First-principles data

formula  symmetry  case  method  result
MoWTl2O8  Cmmm  -  rMS-RPBEl  near-Fermi-level density of states (DOS, window half-width ≈ 0.4 eV) 0.296 states/eV per atom
W6Ti7O30  P3, No. 143  -  r2SCAN+rVV10  near-Fermi-level density of states (DOS, window half-width ≈ 0.4 eV) 0.272 states/eV per atom
RhCoTiSi  Cmmm, No. 65  +2% biaxial strain in the (001) plane  r2SCAN-L  near-Fermi-level density of states (DOS, window half-width ≈ 0.4 eV) 0.633 states/eV per atom
MnCr4AgSe8  F-43m, No. 216  -0.8% biaxial strain in the (001) plane  PBEsol  near-Fermi-level density of states (DOS, window half-width ≈ 0.4 eV) 0.270 states/eV per atom; electron spin polarization in an energy window around EF 87.53 %; max. atomic spin moment ms 3.979 μ_B; ΔE vs. the undeformed cell 0.742 meV/atom; avg. in-plane stress (+ = tension) -0.673 GPa